{"formula": "NaIn2Bi", "sg": "I4/mmm", "xc": "r2SCAN+rVV10", "cell volume per atom [A^3/atom]": 26.7}
{"formula": "Cu2MoO3", "sg": "C2/m", "xc": "r²SCAN", "cell volume per atom [A^3/atom]": 11.6}
{"formula": "Ga2LaP3", "sg": "I-4m2", "xc": "r2SCAN+rVV10", "cell volume per atom [A^3/atom]": 24.7}
{"formula": "CuRh4", "sg": "R-3m", "xc": "r²SCAN", "cell volume per atom [A^3/atom]": 13.4}